{"formula": "AlBe", "sg": "P-6m2, #187", "case": "at 4 GPa", "xc": "DFT-PBE", "atomic volume [Å3/atom]": 12.3}
{"formula": "MgSn5O6", "sg": "P4mm", "case": "+3% biaxial strain in the (001) plane", "xc": "rev-vdW-DF2", "strain energy [meV per atom]": 15.03, "average in-plane stress (σxx + σyy)/2 (tensile > 0) [GPa]": 4.437}